Relaxed structures from a DFT study of Si on Ga's site at the Ga core of the 30° Shockley partial in GaSb (F-43m)

They can include metastable forms and reference structures, such as a clean host or a free molecule. Learned potentials proposed many of the starting structures, and made any amorphous part.

The defect in the dipole's cell (Ga287Sb288Si, charge +1), relaxed in r2SCAN:
576
Lattice="23.1983 -21.2788 1.0439 21.9976 21.2788 -0.9209 0 0 17.3492" pbc="T T T"
Sb 13.515 10.181 -0.388
Ga 31.073 11.067 -0.312
Sb 18.603 6.635 -0.198
Sb 26.128 6.626 -0.164
Ga 21.111 7.509 -0.163
Ga 28.623 7.504 -0.222
Sb 21.085 10.165 -0.176
Sb 28.589 10.155 -0.226
Ga 16.038 11.057 -0.249
Ga 23.587 11.051 -0.17
Sb 16.066 13.72 -0.219
Ga 26.094 14.595 -0.164
Sb 23.708 3.081 -0.079
Ga 18.671 3.981 -0.126
Ga 26.199 3.971 -0.105
Sb 23.596 13.706 -0.133
Ga 18.586 14.602 -0.144
Sb 26.123 17.247 -0.084
Sb 18.656 17.257 -0.055
Ga 21.176 18.159 -0.026
Sb 14.02 -0.483 0.149
Ga 16.463 0.448 0.058
Ga 23.827 0.427 0.052
Ga 14.04 -3.145 0.304
Ga 29.062 -3.092 0.265
Sb 31.691 -7.502 0.433
Sb 34.226 -3.876 0.433
Ga 11.613 -6.827 0.501
Ga 34.208 -6.562 0.535
Sb 11.63 -4.214 0.508
Sb 9.081 -7.581 0.641
Ga 6.612 -3.127 0.773
Ga 36.771 -3.034 0.929
Sb 6.652 -0.45 0.934
Ga 4.216 0.482 1.046
Sb 44.596 -0.456 1.182
Ga 42.12 0.448 1.246
Sb 4.568 3.122 1.306
Sb 36.934 -0.39 1.407
Ga 7.124 3.99 1.376
Sb 7.181 6.651 1.479
Ga 37.316 4.056 1.621
Sb 37.354 6.694 1.657
Ga 9.718 7.502 1.692
Sb 12.361 3.045 1.831
Sb 34.831 3.22 1.824
Ga 32.36 7.565 1.799
Sb 32.333 10.203 1.831
Ga 12.259 11.1 1.755
Ga 14.867 3.976 1.948
Sb 14.81 6.635 1.862
Sb 29.884 6.636 1.938
Sb 17.309 10.176 1.932
Sb 10.37 -0.673 2.003
Ga 29.945 3.979 2.006
Sb 22.373 6.62 2.012
Ga 17.326 7.517 1.953
Ga 24.87 7.504 2.005
Sb 24.843 10.158 2.003
Ga 27.34 11.042 1.95
Ga 19.818 11.06 1.98
Sb 19.837 13.715 2.026
Sb 27.336 13.691 1.981
Ga 22.344 14.604 2.037
Sb 32.518 -0.435 2.131
Sb 19.941 3.088 2.066
Sb 27.459 3.096 2.07
Ga 22.441 3.965 2.076
Sb 22.403 17.257 2.134
Ga 24.909 18.156 2.11
Sb 25.131 -0.456 2.21
Ga 20.096 0.439 2.242
Ga 27.619 0.439 2.17
Ga 22.766 -17.268 2.349
Sb 17.61 -0.452 2.288
Ga 12.739 0.438 2.262
Sb 20.263 -18.167 2.382
Sb 22.834 -14.613 2.429
Ga 25.345 -13.727 2.441
Ga 22.831 -6.643 2.44
Sb 22.77 -3.989 2.37
Ga 17.755 -3.105 2.395
Ga 25.272 -3.109 2.374
Ga 17.849 -13.71 2.494
Sb 17.852 -11.06 2.519
Sb 25.37 -11.069 2.472
Ga 20.351 -10.178 2.472
Ga 27.886 -10.188 2.518
Sb 20.329 -7.525 2.455
Sb 27.877 -7.529 2.493
Ga 15.317 -6.663 2.536
Sb 15.274 -4.009 2.482
Sb 30.351 -3.978 2.476
Ga 32.86 -3.053 2.529
Ga 30.391 -6.638 2.575
Ga 10.341 -3.262 2.614
Sb 32.945 -11.097 2.686
Ga 12.845 -10.221 2.663
Sb 12.836 -7.58 2.693
Sb 35.475 -7.5 2.74
Ga 34.808 0.707 2.66
Ga 7.831 -6.71 2.825
Sb 7.845 -4.069 2.886
Ga 38.005 -6.65 2.981
Ga 8.115 0.455 2.993
Sb 38.063 -3.99 3.071
Ga 40.61 -3.122 3.166
Sb 3.051 -0.458 3.219
Ga 0.576 0.451 3.289
Sb 40.888 -0.47 3.4
Ga 38.421 0.395 3.503
Sb 8.435 3.069 3.53
Sb 38.538 3.086 3.733
Ga 36.113 7.558 3.846
Ga 11.002 3.886 3.923
Sb 10.997 6.577 3.894
Ga 33.626 4.17 3.985
Sb 33.59 6.777 3.978
Ga 13.517 7.503 4.005
Sb 13.525 10.182 3.954
Ga 31.086 11.057 4.028
Sb 18.595 6.627 4.139
Ga 28.636 7.516 4.115
Sb 21.08 10.159 4.148
Sb 28.582 10.167 4.116
Ga 16.048 11.065 4.093
Sb 16.055 13.73 4.123
Sb 16.151 3.089 4.161
Sb 31.209 3.09 4.156
Ga 18.665 3.97 4.213
Ga 26.199 3.977 4.237
Sb 26.136 6.641 4.177
Ga 21.104 7.501 4.167
Ga 23.568 11.069 4.161
Sb 23.608 13.718 4.189
Ga 18.573 14.605 4.191
Ga 26.114 14.604 4.163
Sb 26.161 17.259 4.246
Ga 31.275 0.408 4.31
Sb 23.713 3.083 4.253
Sb 18.637 17.259 4.297
Ga 21.16 18.141 4.324
Sb 21.394 -0.452 4.396
Sb 28.805 -0.456 4.391
Ga 16.295 0.444 4.427
Ga 23.88 0.431 4.372
Sb 23.998 -18.164 4.512
Ga 26.52 -17.263 4.527
Ga 21.51 -3.105 4.529
Sb 13.793 -0.477 4.543
Ga 19.021 -17.273 4.571
Sb 19.084 -14.616 4.643
Sb 26.596 -14.607 4.614
Ga 21.584 -13.726 4.606
Sb 21.599 -11.069 4.638
Ga 24.106 -10.186 4.636
Sb 24.088 -7.53 4.618
Ga 26.598 -6.653 4.646
Ga 19.078 -6.646 4.626
Sb 19.019 -3.993 4.561
Sb 26.543 -3.998 4.566
Ga 14.013 -3.126 4.645
Ga 29.048 -3.102 4.608
Ga 29.12 -13.726 4.681
Sb 29.157 -11.062 4.703
Ga 16.606 -10.183 4.699
Sb 16.585 -7.534 4.69
Sb 14.12 -11.087 4.794
Ga 31.682 -10.178 4.826
Sb 31.696 -7.501 4.769
Ga 11.553 -6.651 4.847
Sb 34.244 -3.878 4.767
Ga 34.216 -6.563 4.868
Sb 11.525 -3.981 4.861
Sb 9.076 -7.575 4.976
Ga 6.674 -3.139 5.102
Ga 36.812 -3.078 5.244
Sb 6.919 -0.475 5.21
Ga 34.897 0.701 5.173
Ga 4.418 0.452 5.337
Sb 44.512 -0.468 5.559
Ga 42.034 0.445 5.635
Sb 4.596 3.109 5.633
Sb 37.181 -0.461 5.689
Ga 7.139 3.98 5.694
Sb 7.193 6.644 5.803
Ga 37.344 4.06 5.918
Sb 37.365 6.697 5.991
Ga 9.724 7.501 6.022
Sb 34.874 3.199 6.074
Ga 12.256 11.102 6.09
Sb 12.325 3.029 6.189
Sb 14.802 6.622 6.206
Ga 32.359 7.573 6.183
Sb 32.343 10.209 6.184
Ga 14.851 3.954 6.294
Ga 29.94 3.979 6.304
Sb 22.371 6.612 6.34
Sb 29.885 6.635 6.274
Ga 17.323 7.508 6.291
Sb 17.323 10.169 6.277
Ga 19.838 11.067 6.304
Ga 27.353 11.05 6.311
Sb 27.336 13.692 6.319
Sb 32.746 -0.378 6.411
Sb 19.946 3.089 6.401
Sb 27.457 3.085 6.405
Ga 22.448 3.954 6.412
Ga 24.866 7.483 6.36
Sb 24.825 10.166 6.354
Sb 19.832 13.716 6.358
Ga 22.342 14.58 6.356
Ga 24.922 18.156 6.434
Ga 20.124 0.438 6.538
Sb 22.418 17.239 6.473
Sb 17.644 -0.456 6.558
Sb 25.095 -0.461 6.576
Ga 27.573 0.43 6.55
Sb 20.248 -18.168 6.725
Ga 22.756 -17.266 6.692
Sb 22.766 -3.992 6.713
Ga 17.759 -3.109 6.719
Ga 25.267 -3.113 6.715
Sb 22.828 -14.61 6.769
Ga 17.857 -13.706 6.827
Ga 25.338 -13.718 6.781
Sb 25.37 -11.061 6.809
Ga 20.353 -10.178 6.813
Sb 20.327 -7.525 6.799
Sb 27.886 -7.518 6.829
Ga 22.828 -6.646 6.781
Sb 15.278 -4.012 6.801
Sb 30.374 -3.957 6.808
Ga 12.573 0.424 6.762
Sb 17.855 -11.058 6.86
Ga 27.887 -10.179 6.859
Ga 15.325 -6.665 6.861
Ga 30.405 -6.623 6.908
Ga 32.888 -3.014 6.851
Sb 32.945 -11.098 7.021
Ga 12.854 -10.223 6.961
Sb 12.842 -7.584 6.957
Sb 35.469 -7.498 7.081
Ga 10.312 -3.256 7.14
Ga 7.835 -6.719 7.17
Ga 37.996 -6.644 7.333
Sb 7.821 -4.082 7.259
Sb 38.041 -3.982 7.438
Ga 40.582 -3.111 7.517
Sb 3.108 -0.454 7.481
Ga 7.94 0.476 7.5
Ga 0.632 0.455 7.565
Sb 10.294 -0.665 7.751
Sb 40.764 -0.45 7.797
Ga 38.277 0.485 7.943
Sb 8.395 3.089 7.887
Sb 38.51 3.143 8.085
Sb 10.986 6.583 8.235
Ga 36.112 7.564 8.181
Ga 10.978 3.896 8.273
Ga 33.643 4.006 8.297
Sb 33.628 6.663 8.304
Ga 13.51 7.504 8.343
Sb 13.519 10.182 8.286
Sb 28.608 10.148 8.448
Ga 16.043 11.059 8.425
Ga 31.091 11.07 8.361
Sb 16.178 3.096 8.497
Sb 31.176 3.118 8.483
Ga 18.683 3.991 8.549
Sb 26.141 6.611 8.511
Sb 18.615 6.654 8.477
Ga 21.142 7.492 8.512
Ga 28.636 7.495 8.452
Sb 21.118 10.176 8.501
Si 23.594 11.049 8.505
Sb 16.064 13.722 8.456
Sb 23.593 13.675 8.539
Ga 18.581 14.606 8.531
Ga 26.12 14.573 8.51
Ga 31.404 0.475 8.555
Sb 23.708 3.077 8.596
Ga 26.203 3.954 8.57
Sb 26.111 17.232 8.59
Sb 18.654 17.26 8.619
Ga 21.176 18.153 8.649
Sb 21.339 -0.455 8.747
Sb 28.911 -0.447 8.689
Ga 23.828 0.423 8.726
Ga 16.468 0.455 8.732
Sb 24.011 -18.163 8.839
Sb 14.024 -0.477 8.824
Ga 19.019 -17.27 8.915
Ga 26.532 -17.265 8.851
Sb 26.601 -14.608 8.941
Ga 21.581 -13.725 8.947
Sb 19.004 -3.99 8.901
Sb 26.554 -3.988 8.902
Ga 21.497 -3.107 8.868
Ga 29.064 -3.097 8.939
Sb 19.079 -14.612 8.984
Ga 29.127 -13.736 9.01
Sb 21.603 -11.068 8.976
Sb 29.159 -11.069 9.037
Ga 16.595 -10.187 9.038
Ga 24.109 -10.183 8.976
Sb 16.568 -7.535 9.031
Sb 24.097 -7.526 8.955
Ga 19.063 -6.645 8.966
Ga 26.607 -6.645 8.981
Ga 14.043 -3.141 8.979
Sb 14.096 -11.066 9.132
Sb 31.691 -7.502 9.108
Sb 34.225 -3.876 9.108
Ga 31.682 -10.18 9.161
Ga 11.619 -6.824 9.175
Ga 34.207 -6.561 9.209
Sb 11.633 -4.211 9.183
Sb 9.086 -7.579 9.315
Ga 6.607 -3.14 9.447
Ga 36.769 -3.033 9.604
Sb 6.649 -0.46 9.608
Ga 4.216 0.48 9.721
Sb 44.597 -0.461 9.857
Ga 42.12 0.445 9.921
Sb 4.568 3.12 9.98
Ga 7.124 3.989 10.05
Sb 36.933 -0.389 10.082
Sb 7.181 6.65 10.153
Ga 37.317 4.055 10.297
Sb 37.355 6.693 10.333
Ga 9.717 7.502 10.366
Ga 12.258 11.1 10.427
Sb 12.364 3.047 10.505
Sb 34.832 3.22 10.501
Sb 14.814 6.638 10.536
Ga 32.366 7.563 10.473
Sb 32.344 10.201 10.503
Ga 14.87 3.978 10.623
Sb 29.892 6.631 10.613
Ga 17.332 7.517 10.633
Sb 17.326 10.176 10.599
Sb 24.831 10.171 10.646
Ga 27.357 11.056 10.604
Sb 10.371 -0.671 10.677
Sb 19.941 3.089 10.742
Sb 27.465 3.085 10.743
Ga 29.95 3.974 10.68
Sb 22.37 6.613 10.7
Ga 24.864 7.487 10.66
Ga 19.838 11.073 10.687
Sb 19.827 13.722 10.706
Sb 27.343 13.698 10.669
Ga 22.336 14.581 10.745
Sb 32.519 -0.435 10.807
Ga 27.622 0.43 10.844
Ga 22.444 3.955 10.754
Sb 22.407 17.242 10.801
Ga 24.911 18.15 10.789
Sb 25.131 -0.458 10.886
Ga 12.74 0.44 10.937
Ga 20.097 0.438 10.916
Ga 22.766 -17.268 11.023
Sb 22.77 -3.99 11.045
Ga 25.272 -3.11 11.049
Sb 17.61 -0.45 10.963
Sb 20.263 -18.169 11.056
Sb 22.834 -14.613 11.104
Ga 25.344 -13.727 11.115
Sb 25.369 -11.069 11.147
Ga 20.352 -10.178 11.147
Sb 20.33 -7.525 11.13
Ga 22.831 -6.644 11.114
Ga 17.756 -3.104 11.069
Ga 17.85 -13.71 11.169
Sb 17.853 -11.061 11.195
Ga 27.884 -10.188 11.194
Sb 27.877 -7.529 11.167
Ga 15.318 -6.662 11.21
Ga 30.391 -6.639 11.25
Sb 15.275 -4.007 11.156
Sb 30.351 -3.979 11.152
Ga 32.86 -3.053 11.205
Ga 12.853 -10.22 11.336
Ga 10.343 -3.26 11.288
Ga 34.808 0.707 11.336
Sb 32.944 -11.096 11.359
Sb 12.838 -7.579 11.369
Sb 35.475 -7.499 11.414
Ga 7.842 -6.707 11.502
Sb 7.846 -4.067 11.563
Ga 38.004 -6.649 11.658
Sb 38.061 -3.989 11.745
Ga 8.113 0.451 11.666
Ga 40.608 -3.122 11.843
Sb 3.051 -0.461 11.893
Ga 0.578 0.454 11.961
Sb 40.887 -0.47 12.075
Ga 38.42 0.396 12.178
Sb 8.434 3.067 12.203
Sb 38.539 3.086 12.408
Ga 36.113 7.559 12.521
Ga 11.001 3.885 12.597
Sb 10.997 6.576 12.567
Sb 13.526 10.182 12.621
Ga 33.626 4.171 12.661
Sb 33.591 6.778 12.655
Ga 13.517 7.503 12.679
Ga 31.085 11.056 12.689
Sb 16.151 3.089 12.836
Sb 31.209 3.091 12.833
Sb 18.595 6.627 12.819
Sb 26.136 6.641 12.839
Ga 28.636 7.516 12.783
Sb 21.079 10.159 12.847
Sb 28.581 10.166 12.778
Ga 16.05 11.065 12.761
Ga 23.568 11.068 12.848
Sb 16.056 13.73 12.798
Sb 23.713 3.083 12.933
Ga 18.665 3.969 12.892
Ga 26.199 3.976 12.898
Ga 21.104 7.501 12.859
Sb 23.608 13.717 12.89
Ga 18.574 14.605 12.886
Ga 26.114 14.603 12.855
Sb 26.16 17.259 12.926
Ga 23.88 0.431 13.047
Ga 31.276 0.408 12.986
Sb 18.636 17.26 12.971
Ga 21.159 18.144 12.991
Sb 21.394 -0.452 13.071
Sb 28.805 -0.455 13.068
Ga 16.295 0.444 13.102
Sb 23.999 -18.162 13.185
Ga 19.022 -17.274 13.245
Ga 26.521 -17.262 13.201
Sb 19.02 -3.993 13.236
Sb 26.543 -3.997 13.242
Ga 21.511 -3.105 13.204
Sb 13.793 -0.477 13.218
Sb 19.084 -14.616 13.319
Sb 26.596 -14.606 13.288
Ga 21.584 -13.726 13.282
Sb 21.599 -11.069 13.313
Ga 24.106 -10.185 13.312
Sb 24.088 -7.53 13.293
Ga 26.598 -6.653 13.321
Ga 19.078 -6.646 13.301
Ga 14.013 -3.126 13.32
Ga 29.048 -3.101 13.284
Ga 29.12 -13.725 13.355
Sb 29.158 -11.061 13.377
Ga 16.606 -10.182 13.375
Sb 16.585 -7.534 13.364
Sb 31.696 -7.5 13.444
Sb 34.244 -3.878 13.443
Sb 14.12 -11.087 13.471
Ga 31.683 -10.177 13.5
Ga 11.552 -6.651 13.522
Ga 34.216 -6.563 13.543
Sb 11.525 -3.981 13.535
Sb 9.076 -7.575 13.655
Ga 6.674 -3.139 13.78
Ga 34.897 0.702 13.849
Ga 36.812 -3.077 13.92
Sb 6.919 -0.475 13.885
Ga 4.419 0.452 14.011
Sb 44.511 -0.465 14.225
Ga 42.033 0.446 14.309
Sb 4.596 3.11 14.306
Sb 37.181 -0.46 14.364
Ga 7.139 3.981 14.367
Sb 7.193 6.645 14.477
Ga 37.344 4.061 14.593
Sb 37.364 6.697 14.667
Ga 9.725 7.501 14.696
Sb 34.873 3.2 14.75
Ga 12.26 11.102 14.762
Sb 12.322 3.026 14.862
Sb 14.798 6.619 14.88
Sb 29.878 6.64 14.95
Ga 32.352 7.575 14.856
Sb 17.306 10.168 14.944
Sb 32.33 10.211 14.857
Ga 14.847 3.952 14.969
Ga 29.936 3.984 14.977
Sb 22.376 6.621 15.028
Ga 17.317 7.506 14.97
Ga 24.873 7.502 15.014
Sb 24.842 10.155 14.997
Ga 27.338 11.037 14.966
Ga 19.817 11.052 15.01
Sb 19.841 13.708 15.038
Sb 27.33 13.685 15.007
Sb 32.746 -0.377 15.088
Sb 19.947 3.088 15.077
Sb 27.451 3.096 15.077
Ga 22.446 3.966 15.09
Ga 22.347 14.603 15.064
Sb 22.412 17.256 15.138
Ga 24.919 18.161 15.113
Sb 17.644 -0.457 15.233
Ga 20.124 0.438 15.213
Ga 27.57 0.438 15.224
Sb 25.095 -0.459 15.252
Sb 20.249 -18.167 15.4
Ga 22.756 -17.265 15.366
Sb 22.828 -14.61 15.444
Sb 22.766 -3.991 15.388
Ga 17.758 -3.109 15.393
Ga 25.267 -3.111 15.39
Ga 12.571 0.422 15.437
Ga 17.856 -13.706 15.501
Ga 25.339 -13.718 15.455
Sb 17.854 -11.057 15.536
Sb 25.371 -11.061 15.484
Ga 20.352 -10.177 15.488
Ga 27.888 -10.179 15.534
Sb 20.327 -7.525 15.474
Sb 27.887 -7.518 15.504
Ga 15.323 -6.666 15.535
Ga 22.828 -6.645 15.456
Sb 15.277 -4.013 15.476
Sb 30.374 -3.955 15.484
Ga 32.889 -3.013 15.527
Ga 12.844 -10.224 15.634
Sb 12.84 -7.584 15.633
Ga 30.405 -6.621 15.584
Sb 32.948 -11.098 15.693
Sb 35.47 -7.498 15.755
Ga 7.824 -6.721 15.847
Ga 10.311 -3.257 15.815
Sb 7.821 -4.083 15.936
Ga 37.997 -6.645 16.009
Sb 38.043 -3.983 16.112
Ga 40.585 -3.11 16.194
Sb 3.108 -0.45 16.154
Ga 0.631 0.455 16.236
Ga 7.941 0.481 16.174
Sb 10.293 -0.666 16.426
Sb 40.765 -0.449 16.471
Ga 38.278 0.485 16.617
Sb 8.395 3.092 16.561
Sb 38.51 3.143 16.76
Ga 10.978 3.897 16.947
Sb 10.985 6.583 16.909
Ga 36.107 7.565 16.855
Ga 33.639 4.009 16.972
Sb 33.622 6.666 16.979
Ga 13.508 7.503 17.017
Ga 31.402 0.478 17.23
Sb 16.169 3.086 17.171
Sb 31.172 3.122 17.158
Sb 21.338 -0.454 17.422
Sb 28.908 -0.44 17.364
Sb 24.011 -18.163 17.513
Ga 26.532 -17.264 17.525
Ga 21.497 -3.106 17.542
Ga 19.018 -17.268 17.59
Sb 26.602 -14.608 17.615
Ga 21.581 -13.725 17.622
Sb 24.097 -7.526 17.63
Ga 19.062 -6.645 17.64
Sb 19.003 -3.99 17.575
Sb 26.554 -3.987 17.576
Sb 19.079 -14.611 17.659
Ga 29.128 -13.736 17.684
Sb 21.604 -11.068 17.651
Sb 29.161 -11.069 17.711
Ga 16.589 -10.187 17.713
Ga 24.11 -10.182 17.651
Sb 16.567 -7.535 17.705
Ga 26.607 -6.644 17.656
Sb 14.088 -11.065 17.807
Ga 31.685 -10.18 17.835
